Simulation summary

PBE+D3(BJ) gives a neutral hydrogen interstitial defect in RuBr3 (ruthenium tribromide) (P63/mcm) (calculated in a cell of 24 atoms) (remark: doubtful) a near-Fermi-level density of states (DOS, window half-width ≈ 0.4 eV) of 0.447 states/eV per atom.